DFT results

* sample of Cu<sub>2</sub>O with 10^17.41 Li and 10^19.2 F dopant atoms per cubic centimeter that was grown at 1100 °C (anion share 1, hydrogen pressure 10^0 bar) before annealing at 490 °C: VASP (PBEsol with hybrid band edges) (remark: hydrogen from H2 or its compound with the anion, whichever gives it the lower chemical potential) thermal ionisation energy of the acceptor 0.145 eV
* BAs (dopant: Be, doping density: 10^19.34/cm³, growth: 875 °C at anion share 0): HSE (25% exact exchange, 33% in cubic BN) thermal ionisation energy of the acceptor 0.0488 eV
* GaN (dopant: Mg, doping density: 10^15/cm³, growth: 850 °C at anion share 1): HSE (33% exact exchange) thermal ionisation energy of the acceptor 0.461 eV
* 10^20.62 cm⁻³ Ga-doped Ge after growth at 900 °C in 10^−2.5 bar of hydrogen followed by an anneal at 400 °C: HSE (25% exact exchange in Si, 33% in Ge) thermal ionisation energy of the acceptor 0.00983 eV
* ZnO, doped with 10^19.5 cm⁻³ Li, grown at 1300 °C with anion share 1 and 10^0 bar of hydrogen, annealed at 1100 °C: VASP (PBEsol with hybrid band edges) (remark: hydrogen from H2 or its compound with the anion, whichever gives it the lower chemical potential) thermal ionisation energy of the acceptor 0.400 eV
* SnSe, doped with 10^19.9 cm⁻³ Na, grown at 700 °C with anion share 1 and 10^−2.5 bar of hydrogen, annealed at 275 °C: HSE (33% exact exchange) thermal ionisation energy of the acceptor 0.00300 eV
* GaSb (dopant: Zn, doping density: 10^20.12/cm³, growth: 695 °C at anion share 0.9): HSE (33% exact exchange) with PBEsol spin-orbit shift thermal ionisation energy of the acceptor 0.0106 eV
* c-AlN with 10^16.7 cm⁻³ of Mg incorporated during growth (1400 °C, anion share 0.9, 10^−2 bar hydrogen) and a subsequent anneal at 800 °C: VASP (PBEsol with hybrid band edges) (remark: hydrogen from H2 or its compound with the anion, whichever gives it the lower chemical potential) thermal ionisation energy of the acceptor 0.444 eV
* GeO2, doped with 10^18.3 cm⁻³ Al, grown at 1000 °C with anion share 0.9 and 10^−0.5 bar of hydrogen, annealed at 800 °C: HSE (33% exact exchange) with charged-cell correction (remark: hydrogen from H2 or its compound with the anion, whichever gives it the lower chemical potential) thermal ionisation energy of the acceptor 0.692 eV
* ZnTe, doped with 10^20 cm⁻³ As, grown at 1000 °C with anion share 0.4: HSE (33% exact exchange) with PBEsol spin-orbit shift thermal ionisation energy of the acceptor 0.0481 eV
* magnesium-doped CuScO<sub>2</sub> with a dopant concentration of 10^19.6 cm⁻³, annealed at 550 °C after growth at 1100 °C, an anion share of 1, a copper share of 1 and a hydrogen partial pressure of 10^−0.5 bar: VASP (PBEsol with hybrid band edges) (remark: hydrogen from H2 or its compound with the anion, whichever gives it the lower chemical potential) thermal ionisation energy of the acceptor 0.256 eV